First-principles data

compound, symmetry, theory, log-log slope of magnetic moment versus volume, bulk modulus −V(∂P/∂V) [GPa], observed
tetragonal FePt6Ga, P4/mmm, DFT-r2SCAN, 0.27, 244, -
trigonal HfCoCuAl, P-3m1, DFT-r2SCAN, 4.01, 141, -
hexagonal CeMgTl, P-62m, DFT-r2SCAN, 0.15, 50.3, -
monoclinic Ca8CuZn2, C2/m, DFT-r2SCAN, 0.72, 23.9, -
orthorhombic CrMn2B4, Immm, DFT-r2SCAN, 2.72, 209, -
CeCu2Si2, I4/mmm, DFT-r2SCAN, 1.23, 113, bulk modulus = 125 GPa
tetragonal Sr2MnRh3As4, P-4m2, DFT-r2SCAN, 0.42, 100, -
trigonal NiCr2Te6, P-31m, r²SCAN+rVV10, 0.41, 33.4, -
tetragonal Sr8Mg, I4/mmm, DFT-r2SCAN, 0.09, 12.9, -
tetragonal BaSrRuO4, I4mm, DFT-r2SCAN, 0.19, 131, -
tetragonal V4GaGe, P4/mmm, DFT-r2SCAN, 5.77, 130, -
tetragonal CrRhPt2, P4/mmm, DFT-r2SCAN, 1.64, 236, -
tetragonal CoRh4ZnGa2, P4/mmm, DFT-r2SCAN, 0.35, 213, -
monoclinic Ca2RhTiO6, P21/c, DFT-r2SCAN, 0.16, 191, -
hexagonal ScNi5, P6/mmm, DFT-r2SCAN, 1.40, 177, -
orthorhombic VPd4Au, Pmmm, DFT-r2SCAN, 2.29, 177, -
hexagonal CeZnGa, P63/mmc, DFT-r2SCAN, 0.15, 59.2, -
tetragonal FePt5As, P4/mmm, DFT-r2SCAN, 0.23, 217, -
cubic MnGaCr4S8, F-43m, DFT-r2SCAN, 0.49, 86.0, -
monoclinic Sr3GaIrO7, Cm, DFT-r2SCAN, 0.11, 120, -
orthorhombic ZrFe2Al5, Cmme, DFT-r2SCAN, 1.20, 117, -
tetragonal Sc2CoAu, P4/mmm, DFT-r2SCAN, 1.19, 109, -
tetragonal CaCoIrP2, I-4m2, DFT-r2SCAN, 1.85, 113, -
Mg2ZrFeRh4, P4/mmm, DFT-r2SCAN, 0.44, 166, -